Calculated properties

- monoclinic aluminum indium nitride Al₃InN₄ (space group Cm, #8), +1.5% uniaxial strain along [010], other dimensions held: DFT-r2SCAN strain energy E_s 2.577 meV/atom, tension-positive uniaxial stress 4.963 GPa